DFT results

crystal  symmetry  theory  result
Cl10NRb3Re2  I4/mmm  r2SCAN+rVV10  maximum spin moment within an atomic sphere 0.79 μB
Ta3VFe2  P4/mmm  r2SCAN  bulk resistivity times mean free path along the axis where the product is largest 53.2 ×10⁻¹⁶ Ω m²
CoMnO4  P-1  HSE06  max. abs. magnetic moment per Mn atom (within atomic spheres) 2.54 μB; max. abs. magnetic moment per Co atom (within atomic spheres) 0.83 μB; max. abs. magnetic moment per O atom (within atomic spheres) 0.10 μB
AuIn5Sr2  Cmcm  r2SCAN  abs. cross section per particle volume (small sphere in water, 400–700 nm) 14 μm²/μm³; abs. cross section per particle volume (small sphere in water, 700–1350 nm) 4.2 μm²/μm³
CuRuY2  Fm-3m  r2SCAN  per-atom electron population of the occupied Y(4d) states 2.1; barycentre of the filled part of the Y 4d band referenced to the Fermi energy -2.10 eV; per-atom electron population of the occupied Ru(4d) states 7.6; barycentre of the filled part of the Ru 4d band referenced to the Fermi energy -1.73 eV; per-atom electron population of the occupied Cu(3d) states 9.7; barycentre of the filled part of the Cu 3d band referenced to the Fermi energy -3.26 eV
ZrTc2  P63/mmc  r2SCAN  shear modulus G 33.8 GPa; E-modulus 96.8 GPa; Poisson's ratio 0.43; calculated density 9.34 g/cm^3; bulk modulus −V(∂P/∂V) 228 GPa; universal anisotropy index (5G_V/G_R + K_V/K_R − 6) 0.51
As2CuO6  P4_2/mnm  r2SCAN+U  magnetic moment per atom 0.00 μ_B/atom
Au3Sc  Pmmn  r2SCAN  stiffness coefficient c11 208 GPa; stiffness coefficient c12 100 GPa; stiffness coefficient c13 95.9 GPa; stiffness coefficient c22 160 GPa; stiffness coefficient c23 120 GPa; stiffness coefficient c33 225 GPa
Ag5F8In  C2/m  r2SCAN  electron band mass 0.49 mₑ
CaBiO3  R3  GW (G₀W₀@r2SCAN)  theoretical E_g (direct) 3.73 eV; Z(VBM) 0.75; quasiparticle renormalization factor Z at the CBM 0.77; theoretical band gap with SOC 3.48 eV; theoretical E_g^dir (with SOC) 3.69 eV
La3Th2UN6  C2/m  HSE06  theoretical band gap 0.00 eV
Al4Ga3InSr2  P-4m2  r2SCAN  spectral reflectance R(λ) at 450 nm 64 %; spectral reflectance R(λ) at 550 nm 58 %; spectral reflectance R(λ) at 633 nm 58 %; spectral reflectance R(λ) at 650 nm 57 %
Cl6CuU  Cm  r2SCAN+rVV10  volume per atom 26.2 Å3/atom
Bi2GeRh3  Cmc2_1  r2SCAN  heat of formation -0.31 eV per atom
FePd5  Cmmm  r2SCAN  bulk modulus B 185 GPa
C16H22O14P4Pr2  P-1  r2SCAN+rVV10  ratio of bulk to shear moduli (K/G) 2.16; longitudinal wave velocity 4.81 km s⁻¹; speed of sound (transverse waves) 2.57 km s⁻¹; mean sound velocity v_m 2.87 km s⁻¹; Θ_D 398 K; κ_ph,min 1.2 W/(m·K)